rock-salt TaC (Fm-3m) was studied in PBE, where its mean density of states in a window of roughly ±0.2 eV centred on EF equals 0.322 states/eV per atom and its Fermi velocity averaged over the Fermi surface equals 9.436 10⁵ m/s.

Within PBE, FeCo (Cmmm) (-2% equibiaxial strain in (001)) is found to have a mean density of states in a window of roughly ±0.2 eV centred on EF of 0.873 states/eV per atom, a spin polarization near the Fermi level of -61.96 %, a maximum spin magnetic moment on a single atom of 2.579 Bohr magnetons, a strain energy of 11.53 meV atom⁻¹ and a mean in-plane stress σ∥ (positive = tensile) of -8.335 GPa. When unstrained FeCo (Pm-3m) is measured, the ordered moment is 2.9 μB (for Fe).

Within PBE, TaTi3Si3Ge (Pmm2) is found to have a mean density of states in a window of roughly ±0.2 eV centred on EF of 0.601 states/eV per atom.

Within PBEsol, LaScIr4 (F-43m) is found to have a mean density of states in a window of roughly ±0.2 eV centred on EF of 0.623 states/eV per atom.